* MnNiSeTe (P3m1): DFT-LDA density of states within about 0.2 eV of the Fermi energy 0.588 states/eV per atom, average vF 3.880 10⁵ m/s, spin polarisation in the vicinity of the Fermi level 18.20 %, maximum local spin moment 3.448 μ_B
* ordered In0.5Ga0.5 (R-3m): GGA-PBE (remark: doubtful) density of states within about 0.2 eV of the Fermi energy 0.382 states/eV per atom, average vF 13.46 10⁵ m/s
* In2LiPd (Fm-3m): GGA-PBEsol density of states within about 0.2 eV of the Fermi energy 0.259 states/eV per atom, average vF 10.48 10⁵ m/s
* AlNbRuTi (F-43m), at 10 GPa: revTPSS density of states within about 0.2 eV of the Fermi energy 1.158 states/eV per atom, average vF 2.671 10⁵ m/s
* Si4TaTi (F222), +3% uniaxial strain along [100]: r2SCAN meta-GGA density of states within about 0.2 eV of the Fermi energy 0.237 states/eV per atom, E_strain 13.63 meV/atom, stress along the uniaxial loading direction (positive for tension) 9.920 GPa
* rhombohedral Sb (R-3m), -2.25% uniaxial strain along [1-100], other dimensions held: WC (remark: doubtful) density of states within about 0.2 eV of the Fermi energy 0.096 states/eV per atom
* NiPdSi4 (R-3m): GGA-PBE density of states within about 0.2 eV of the Fermi energy 0.346 states/eV per atom
* HfTiN2 (P4/mmm), +0.8% uniaxial strain along [110]: r2SCAN meta-GGA density of states within about 0.2 eV of the Fermi energy 0.399 states/eV per atom, average vF 7.603 10⁵ m/s, E_strain 1.130 meV/atom, stress along the uniaxial loading direction (positive for tension) 4.502 GPa
* BiIn2Pd2 (P3m1): GGA-PBEsol density of states within about 0.2 eV of the Fermi energy 0.410 states/eV per atom
* CCrNTi (R3m), -1% biaxial strain in the (0001) plane: GGA-PBEsol density of states within about 0.2 eV of the Fermi energy 0.764 states/eV per atom, average vF 2.125 10⁵ m/s, spin polarisation in the vicinity of the Fermi level 40.24 %, E_strain 2.148 meV/atom, mean biaxial stress (tension positive) -3.717 GPa
* NbTe4W (Cm): SCAN density of states within about 0.2 eV of the Fermi energy 0.486 states/eV per atom
* Ti2CN (R-3m), +3% biaxial strain in the (0001) plane, other dimensions held: TPSS density of states within about 0.2 eV of the Fermi energy 0.347 states/eV per atom, average vF 5.668 10⁵ m/s